Simulation summary

crystal, symmetry, system, functional, remark, energy of formation [eV per atom]
SnAsSe₃, "R3m, #160", "atomically thin sheet, number of layers: 1", rev-vdW-DF2, -, -0.2
MgSc₂GeO₆, "R3, #146", -, rev-vdW-DF2, doubtful: it includes the strain energy of another functional's geometry, -3.0
Au₂AgCuIn, "R3m, #160", -, PET-MAD-S 1.6 (machine-learned potential), -, 0.1
Ta₈RuAlC₆, "P6̄m2, #187", -, HSE06 hybrid DFT, -, -0.7
Sc3Ru2Co, P4/mmm, -, r2SCAN meta-GGA, -, -0.5
Pb₄TeSe₃, "C2/m, #12", -, DFT (PBEsol), -, -0.4
Sr₂Ag₂In, "C2/c, #15", -, r2SCAN+D4, doubtful: it includes the strain energy of another functional's geometry, -0.4
BaScIrO₆, "P312, #149", -, SevenNet-l3i5 (machine-learned potential), -, -1.9